Computed values

Q: What does rev-vdW-DF2 give for NbMo3S7Se in Pm?
A: The average volume per atom is 18.4 Å3/atom.

Task: estimate the GGA-PBEsol result for LaSrBi in Imm2.
Answer: electronic DOS in a window of about ±0.2 eV centered on the Fermi energy 1.123 states/eV per atom